First-principles data

We ran r²SCAN+rVV10 on octafluorocyclobutane adsorbed on fluorinated anatase TiO2(101), with 5.2 terminal F and 5.2 bridging F per nm² (undissociated, 0.86 molecules/nm²) and found that its adsorbate net charge from Bader analysis is 0.00 e and its vacuum energy level shift on adsorption is -0.06 eV.
We ran rev-vdW-DF2 on AlHCl adsorbed on RuAl(110) exposing both Al and Ru atoms and found that its q_ads (Bader) is 0.70 e, its work-function difference between the surface with and without the adsorbate, one adsorbate per 1.01 nm² is 0.42 eV and its highest unscaled harmonic adsorbate frequency ω_max is 1758 cm⁻¹.
When GeH4 adsorbed on OH/H2O-terminated GaN(0001), 3 OH and 1 H2O per 4 top Ga atoms (undissociated, 0.95 molecules/nm²) is calculated with r²SCAN+rVV10 (remark: the slab has an unscreened polarization field; the surface is metastable, as it has a lower form), the adsorbate net charge from Bader analysis is 0.01 e and the vacuum energy level shift on adsorption is 0.06 eV.
We ran rev-vdW-DF2 on Mo(C6H6)(CO)3 adsorbed on Mo(110) precovered with 9.1 NH per nm² (1.75 nm² cell) (remark: the layer rearranges into a lower form than its reference) and found that its q_ads (Bader) is -2.83 e, its adsorption-induced work function change is -0.18 eV and its highest unscaled harmonic adsorbate frequency ω_max is 3114 cm⁻¹.
When Ru(PhEt)(chd) adsorbed on Ru(10-15) precovered with 5.9 CO per nm² (1.69 nm² cell, PhEt: ethylbenzene, chd: 1,3-cyclohexadiene) is calculated with rev-vdW-DF2 (remark: a bond is so stretched that an adsorbate may be little more than its pieces; an adsorbate's ring lies on the surface, and has nearly left its metal), the q_ads (Bader) is -0.16 e, the adsorption-induced work function change is -1.59 eV and the highest unscaled harmonic adsorbate frequency ω_max is 3100 cm⁻¹.
We ran rev-vdW-DF2 on SiH2F(ads) on Pt(111) and found that its q_ads (Bader) is 0.56 e, its work-function difference between the surface with and without the adsorbate, one adsorbate per 1.29 nm² is 0.02 eV and its highest unscaled harmonic adsorbate frequency ω_max is 2140 cm⁻¹.
We ran rev-vdW-DF2 on NH adsorbed on Ir(100) and found that its q_ads (Bader) is -0.57 e, its work-function difference between the surface with and without the adsorbate, one adsorbate per 1.19 nm² is -0.31 eV and its highest unscaled harmonic adsorbate frequency ω_max is 3354 cm⁻¹.
When SiH2Cl2 adsorbed on H-terminated 4H-SiC(000-1), with one H on each top C atom (undissociated, 1.02 molecules/nm²) is calculated with r²SCAN+rVV10, the adsorbate net charge from Bader analysis is 0.00 e and the vacuum energy level shift on adsorption is -0.13 eV.